DFT results

Formula	Space group	Functional	Result	lab value
bcc vanadium metal(211) surface	-	DFT (r2SCAN)	E_vac − EF 3.95 eV	V (Im-3m): work function = 4.44 eV (contact potential)
BaTi4O6	P4/mmm, tetragonal	DFT (r2SCAN)	ρ 5.33 g cm⁻³; decomposition energy ΔEd (compound minus competing phases) 61 meV/atom; cohesive energy Ec 6.46 eV/atom; total density of states (TDOS) at EF 0.31 per eV per atom	-
BaSb2O6	P-31m	r²SCAN, without spin-orbit coupling, over all directions	electron band mass 0.45 m0	-
Cu16Zn8Sn7CS32	Cm	r²SCANh	ρ 4.58 g cm⁻³; decomposition energy ΔEd (compound minus competing phases) 48 meV/atom	-